Within r2SCAN meta-GGA, Cs2PtTe2S (space group P-1) is found to have a volumetric mass density of 5.49 g/cm3, a ΔE vs. competing phases of 15 meV/atom and a cohesive energy per atom of 3.35 eV per atom. Ti31S32 (titanium sulfide) (space group Cm) was studied in r2SCAN meta-GGA, where its volumetric mass density equals 4.41 g/cm3, its ΔE vs. competing phases equals 17 meV/atom, its cohesive energy per atom equals 5.44 eV per atom and its Fermi-level density of states equals 0.15 per eV per atom. Within r2SCAN meta-GGA, HgGa2O4 (mercury gallium oxide) (space group Fd-3m) is found to have a volumetric mass density of 8.14 g/cm3, a ΔE vs. competing phases of 44 meV/atom and a cohesive energy per atom of 4.03 eV per atom. Within r2SCAN meta-GGA, Sc11Mg4Hf5As20 (scandium magnesium hafnium arsenide) (space group I4/m) is found to have a volumetric mass density of 6.06 g/cm3, a ΔE vs. competing phases of 14 meV/atom, a cohesive energy per atom of 4.81 eV per atom and a Fermi-level density of states of 0.13 per eV per atom.